With DFT (r2SCAN), we obtain for MgHfO3 in Pna2_1 a bulk modulus of 148 GPa.